First-principles data

| Crystal | Symmetry | Case | Functional | Upper cut-off frequency enclosing 50% of the integrated spectral thermal conductivity κ(ω) for 100 nm grains [cm^-1] | Upper cut-off frequency enclosing 90% of the integrated spectral thermal conductivity κ(ω) for 100 nm grains [cm^-1] |
|---|---|---|---|---|---|
| Ba4SbAsO | I4mm | T = 300 K | r²SCAN+rVV10 | 48 | 297 |
| molybdic anhydride | R3c | T = 300 K | DFT (r2SCAN) | 98 | 321 |
| 6H-Ba3CoSb2O9 | - | T = 300 K | r²SCAN+U | 81 | 344 |
| Sr6YGa(BO3)6 | R-3 | T = 300 K | DFT (r2SCAN) | 58 | 159 |
| ScAlWO6 | P-31c | T = 600 K | DFT (r2SCAN) | 81 | 264 |
| GaCr4Se8 | F-43m | at 600 K | DFT (r2SCAN) | 48 | 109 |
| CuCo4GaS8 | F-43m | T = 600 K | DFT (r2SCAN) | 83 | 189 |
| Ba3In2(PO4)4 | P21/c | at 300 K | DFT (r2SCAN) | 43 | 170 |